NbWMoSi6 [#42]; r2SCAN+rVV10; DOS within ~0.4 eV of E_F 0.246 states/eV per atom
ZrV2 [I41/amd], under -1.2% of biaxial strain in the (001) plane; GGA-PBEsol; DOS within ~0.4 eV of E_F 1.752 states/eV per atom
GeSi2C2Sn [#119], Sn-site Bi, 1 in 5; GGA-PBE; DOS within ~0.4 eV of E_F 0.177 states/eV per atom
Ta3Al5 [#123], Al-site Si (next to 6 Al and 6 Ta), 1 in 20; LDA; DOS within ~0.4 eV of E_F 0.467 states/eV per atom
TiNb3Al2C2 [#156]; r²SCAN; DOS within ~0.4 eV of E_F 0.348 states/eV per atom
magnesium silicon arsenide [#166]; revTPSS; DOS within ~0.4 eV of E_F 0.381 states/eV per atom
TaWSi4 [C2/m], neutral Si vacancy (next to 5 Si, 3 Ta and 2 W), 36-atom cell; GGA-PBEsol; DOS within ~0.4 eV of E_F 0.321 states/eV per atom
SnSi2Ge3 [#156]; GGA-PBE; DOS within ~0.4 eV of E_F 0.083 states/eV per atom
NbMoN2 [#187], Mo-site W, 1 in 9; GGA-PBE; DOS within ~0.4 eV of E_F 0.414 states/eV per atom
TiOTe [#156], Ti-site Bi, 1 in 9; GGA-PBEsol (remark: doubtful); DOS within ~0.4 eV of E_F 0.445 states/eV per atom
Ge2PbC3 [P3m1], neutral C vacancy (site 2 of 3), 24-atom cell; r²SCAN; DOS within ~0.4 eV of E_F 0.202 states/eV per atom
CrTi2ZrN4 [#1]; r²SCAN; DOS within ~0.4 eV of E_F 0.411 states/eV per atom; spin polarization near E_F -3.57 %; highest spin magnetic moment among all atomic sites 2.151 μ_B
lautite (CuAsS); LAK; DOS within ~0.4 eV of E_F 0.052 states/eV per atom
Zr3CN [#161], N-site O, 1 in 6; GGA-PBEsol; DOS within ~0.4 eV of E_F 0.583 states/eV per atom
TiTaSi4 [P21/m]; GGA-PBE; DOS within ~0.4 eV of E_F 0.426 states/eV per atom
PtNiCu6 [P4/mmm]; GGA-PBEsol (remark: doubtful: the average over energy may be far from the value at the Fermi level itself, and can even change the other way); DOS within ~0.4 eV of E_F 0.620 states/eV per atom